Calculations on Ir3Al2Si4 (space group C2/m) with r2SCAN yield a formation energy of -0.64 eV per atom.

In experiments on B2O3 (α, hexagonal, P3121), the formation enthalpy is -302 kcal/mol (298 K). Calculations on B2O3 (space group P41212) with HSE06 yield a formation energy of -2.42 eV per atom.

Calculations on RbPbBr3 (space group Pnma) with r2SCAN+rVV10 yield a formation energy of -1.41 eV per atom.

As measured, Al4GeO8 (phase not stated) has a density of 3.63 g/cm³. Calculations on Al4GeO8 (space group C2/m) with HSE06 yield a calculated least direct gap of 6.05 eV, a density of 4.00 g/cm³ and an energy above competing phases of 13 meV/atom.